Calculated properties

compound, case, theory, remark, log10 of the attempt frequency for reaction from the adsorbed state in s⁻¹ at 250 °C, log10[k(250 °C)/s⁻¹] for the adsorbed precursor state reacting
clean Mo(110), "reaction AlCl3 → AlCl2* + Cl* at a full inhibitor layer of butanethiol (bound by BuSH → C4H9S* + ½ H2; 5.9 per nm²), A = 1.54 nm², P = 10 Pa", transition-state theory on r2SCAN+rVV10, "not checked against measurements; from a constrained structure, not a true saddle; the inhibitors move aside, over an unknown barrier; the top may be a constrained point on the way into the layer; with estimated vibrations", 12.6, -12.9
"hydroxylated wurtzite ZnO(0001), with 5.6 bridging OH per nm²", "reaction O-[C3H9Si]* + HfCl4 → O-HfCl3* + [C3H9Si]Cl at a full inhibitor layer of (dimethylamino)trimethylsilane (bound by SiMe3(NMe2) + H* → SiC3H9* + C2H7N; 2.8 per nm²), less one molecule per cell,, 1.44 nm² cell, gas at 10 Pa", transition-state theory on r2SCAN+rVV10, not checked against measurements; an unconfirmed saddle; the polar slab has an unscreened field; with estimated vibrations, 13.1, -10.0
"hydroxylated m-HfO2(-111) (2.3 terminal OH/nm², 2.3 bridging OH/nm²)", "reaction O-H* + HfCl4 → O-HfCl3* + HCl at a full inhibitor layer of (dimethylamino)trimethylsilane (bound by SiMe3(NMe2) + H* → SiC3H9* + C2H7N; 3.1 per nm²), A = 1.31 nm², P = 10 Pa", transition-state theory on r2SCAN+rVV10, not checked against measurements; a higher saddle may lie on the way; an unconfirmed saddle; with estimated vibrations, 11.2, -15.8
OH-terminated a-MoO3 (4.1 OH/nm²) as a model for molybdenum native oxide, "reaction Ru(tmm)(CO)3 → Ru(tmm)(CO)2* + CO (Ru(tmm)(CO)3 = tricarbonyl(trimethylenemethane)ruthenium) at a full inhibitor layer of bis(dimethylamino)dimethylsilane (bound by SiMe2(NMe2)2 + H* → SiC4H12N* + C2H7N; 2.0 per nm²), less one molecule per cell,, A = 1.46 nm², P = 10 Pa", transition-state theory on r2SCAN+rVV10, not checked against measurements; an unconfirmed saddle; one patch of a glass that a learned potential made; with estimated vibrations, 14.0, -3.7
a-Al2O3 (7.2 OH/nm²), "reaction Si3H8 → SiH(SiH3)2* + H* (with one of the surface's OH pulled off it and onto the Si in the product's settled form, so that the unit has no bond to the surface), A = 1.11 nm², P = 10 Pa", transition-state theory on r2SCAN+rVV10, this method missed its lab check on sticking probabilities; a higher saddle may lie on the way; includes a surface proton's move; one patch of a glass that a learned potential made; the slab has a lower form; with estimated vibrations, 11.4, -2.6
clean W(110), "reaction HfCp(NMe2)3 → Hf(C5H5)(NMe2)2* + NMe2* (HfCp(NMe2)3 = (cyclopentadienyl)tris(dimethylamido)hafnium) at a full inhibitor layer of butyltrihydroxysilane (bound by Si(nBu)(OH)3 → SiC4H11O3* + ½ H2; 5.4 per nm²), A = 1.48 nm², P = 10 Pa", transition-state theory on r2SCAN+rVV10, "not checked against measurements; a surface atom is drawn up, over an unknown barrier; from a constrained structure, not a true saddle; with estimated vibrations", 8.2, -99.6
"native oxide of Co metal (wurtzite CoO(0001) model, 5.7 bridging OH groups per nm²)", "reaction [C6H6N]* + Ru(tmm)(CO)3 → [C6H6N]Ru(tmm)(CO)2* + CO (Ru(tmm)(CO)3 = tricarbonyl(trimethylenemethane)ruthenium) at a full inhibitor layer of aniline (bound by aniline + OH* → C6H6N* + H2O; 3.6 per nm²), less one molecule per cell,, A = 1.40 nm², P = 10 Pa", transition-state theory on r2SCAN+rVV10, "not checked against measurements; a higher saddle may lie on the way; from a constrained structure, not a true saddle; the constraint may raise the top; with estimated vibrations", 11.9, -22.3
"TiN(111), with a full layer of O in the places of the next N, and H on one O in three", "reaction O-H* + Hf(MeCp)2Me(OMe) → O-Hf(MeCp)2Me* + MeOH (Hf(MeCp)2Me(OMe) = methoxo(methyl)bis(methylcyclopentadienyl)hafnium), 1.62 nm² cell, gas at 10 Pa", transition-state theory on r2SCAN+rVV10, this method missed its lab check on sticking probabilities; the saddle may be that of another motion; with estimated vibrations, 12.4, -6.1